Computed values

PET-OMAD-S (machine-learned potential) gives ScY2LaP4 in Imma (-2.25% biaxial strain in the (001) plane, other dimensions held) an energy difference ΔE with respect to the unstrained lattice of 14.61 meV/atom and an average of the two in-plane principal stresses (tension taken as positive) of -5.018 GPa.
PBEsol+D3 gives SC16 gallium arsenide (+2.4% biaxial strain in the (001) plane) an energy difference ΔE with respect to the unstrained lattice of 10.08 meV/atom and an average of the two in-plane principal stresses (tension taken as positive) of 3.072 GPa.
MACE-MPA-0 (machine-learned potential) gives Cu2PdTe6 in P-31m (+0.5% biaxial strain in the (0001) plane) an energy difference ΔE with respect to the unstrained lattice of 0.336 meV/atom and an average of the two in-plane principal stresses (tension taken as positive) of 0.444 GPa.
SevenNet-l3i5 (machine-learned potential) gives cadmium tin phosphide chalcopyrite (+3% biaxial strain in the (001) plane) an energy difference ΔE with respect to the unstrained lattice of 10.03 meV/atom and an average of the two in-plane principal stresses (tension taken as positive) of 1.994 GPa.
DFT (r2SCAN) gives niobium tetratelluride (NbTe4) in P4/mcc (+0.75% uniaxial strain along [001]) an energy difference ΔE with respect to the unstrained lattice of 0.445 meV/atom and a uniaxial stress (+ tensile, − compressive) of 0.687 GPa.
DFT (r2SCAN) gives HfCa3Sr3O8 in C2/m (-2% uniaxial strain along [001]) an energy difference ΔE with respect to the unstrained lattice of 3.386 meV/atom and a uniaxial stress (+ tensile, − compressive) of -3.253 GPa.
DFT (PBEsol) predicts that WSc6O12 in R-3 (+2.4% biaxial strain in the (0001) plane, other dimensions held) (remark: doubtful: two programs disagree under PBEsol) has an energy difference ΔE with respect to the unstrained lattice of 14.16 meV/atom.
DFT (r2SCAN) gives GeSnSTe in R3m (+3.6% shear strain between [11-20] and [0001]) an energy difference ΔE with respect to the unstrained lattice of 2.947 meV/atom and a shear stress τ of 0.974 GPa.
DFT (PBEsol) predicts that In5As3S3 in Pmm2 (+1.2% biaxial strain in the (010) plane) has an energy difference ΔE with respect to the unstrained lattice of 1.643 meV/atom and an average of the two in-plane principal stresses (tension taken as positive) of 0.884 GPa.
PET-OMat-S (machine-learned potential) gives Hg5SeTe4 in I-4m2 (+5.4% shear strain between [001] and [110]) an energy difference ΔE with respect to the unstrained lattice of 6.628 meV/atom and a shear stress τ of 1.071 GPa.
DFT (PBEsol) predicts that Sr2Sc2O5 in P4/mmm (-2.25% biaxial strain in the (100) plane, other dimensions held) has an energy difference ΔE with respect to the unstrained lattice of 11.73 meV/atom and an average of the two in-plane principal stresses (tension taken as positive) of -6.004 GPa.
DFT (PBEsol) gives Zr8Co2N in C2/m (+2.4% uniaxial strain along [010], other dimensions held) an energy difference ΔE with respect to the unstrained lattice of 6.747 meV/atom and a uniaxial stress (+ tensile, − compressive) of 4.999 GPa.
MACE-MPA-0+D3(BJ) (machine-learned potential) predicts that MoW3Se4Te4 in Cm (+2% uniaxial strain along [100]) has an energy difference ΔE with respect to the unstrained lattice of 1.485 meV/atom and a uniaxial stress (+ tensile, − compressive) of 1.010 GPa.
PET-OMat-S (machine-learned potential) gives ordered In0.75Ga0.25As in I4/mmm (+1.6% biaxial strain in the (001) plane) an energy difference ΔE with respect to the unstrained lattice of 4.431 meV/atom and an average of the two in-plane principal stresses (tension taken as positive) of 1.903 GPa.
PET-OMat-S (machine-learned potential) gives InAu2Fe in Pmmm (+3% uniaxial strain along [100]) an energy difference ΔE with respect to the unstrained lattice of 3.393 meV/atom and a uniaxial stress (+ tensile, − compressive) of 1.981 GPa.
MACE-MPA-0 (machine-learned potential) predicts that In6NSb2PAs2 in Cm (-1.2% biaxial strain in the (001) plane) has an energy difference ΔE with respect to the unstrained lattice of 1.916 meV/atom and an average of the two in-plane principal stresses (tension taken as positive) of -0.911 GPa.